DFT results

With r²SCAN+U+rVV10, we obtain for Tl3Mn2Cl7 (I4/mmm) a sizes of spin moments (with spin-orbit coupling, Mn) of 4.42 μB.

With DFT-r2SCAN, we obtain for tetragonal Cr₂V₃W (P4/mmm, tetragonal) a sizes of spin moments (with spin-orbit coupling, Cr) of 1.63 μB.

Calculations on tetragonal Bi₂CaRh (P4/nmm, tetragonal) with r²SCAN+rVV10 yield a sizes of spin moments (with spin-orbit coupling, Rh) of 0.30 μB and a net spin moment (with spin-orbit coupling) of 0.33 μB per formula unit.

Calculations on cubic Br₆Cs₂HgMn (Fm3̄m, cubic) with r²SCAN+U+rVV10 yield a sizes of spin moments (with spin-orbit coupling, Mn) of 4.50 μB.

With DFT-r2SCAN, we obtain for monoclinic AlNi₅Pt₆ (C2/m, monoclinic) a sizes of spin moments (with spin-orbit coupling, Ni) of 0.92 μB, a sizes of spin moments (with spin-orbit coupling, Pt) of 0.27 μB and a net spin moment (with spin-orbit coupling) of 5.82 μB per formula unit.

With DFT-r2SCAN, we obtain for NbRhPt4 (Cmmm) a sizes of spin moments (with spin-orbit coupling, Rh) of 0.01 μB and a net spin moment (with spin-orbit coupling) of 0.02 μB per formula unit.

Calculations on triclinic Ni(UO₂)₂(AsO₄)₂·12H₂O (P1̄, triclinic) with r²SCAN+U+rVV10 yield a sizes of spin moments (with spin-orbit coupling, Ni) of 1.74 μB and a net spin moment (with spin-orbit coupling) of 2.00 μB per formula unit.

Calculations on monoclinic F₈Ra₂Re (C2/m, monoclinic) with DFT-r2SCAN yield a sizes of spin moments (with spin-orbit coupling, Re) of 1.43 μB and a net spin moment (with spin-orbit coupling) of 2.94 μB per formula unit.

With DFT-r2SCAN, we obtain for monoclinic AuF₆Zn (P2₁/c, monoclinic) a sizes of spin moments (with spin-orbit coupling, Au) of 0.40 μB.

Calculations on KEuCu2Te4 (P4mm) with r²SCAN+rVV10 yield a sizes of spin moments (with spin-orbit coupling, Eu) of 6.77 μB and a net spin moment (with spin-orbit coupling) of 6.71 μB per formula unit.

With r²SCAN+U+rVV10, we obtain for monoclinic Br₆CrInTl₂ (P2₁/c, monoclinic) a sizes of spin moments (with spin-orbit coupling, Cr) of 3.07 μB.

With r²SCAN+rVV10, we obtain for monoclinic Mg₂Te₆Tl₃U (C2/m, monoclinic) a sizes of spin moments (with spin-orbit coupling, U) of 1.61 μB.

With DFT-r2SCAN, we obtain for Sr2ScReO6 (P21/c) a sizes of spin moments (with spin-orbit coupling, Re) of 0.80 μB.

Calculations on rhombohedral Br₈Mn₃Pb (R3̄m, rhombohedral) with r²SCAN+U+rVV10 yield a sizes of spin moments (with spin-orbit coupling, Mn) of 4.58 μB.

With r²SCAN+rVV10, we obtain for tetragonal PuSe₄Tl (P4/nbm, tetragonal) a sizes of spin moments (with spin-orbit coupling, Pu) of 4.62 μB.

Calculations on double perovskite Ba₂IrO₆Y with DFT-r2SCAN yield a sizes of spin moments (with spin-orbit coupling, Ir) of 0.75 μB and a net spin moment (with spin-orbit coupling) of 1.76 μB per formula unit.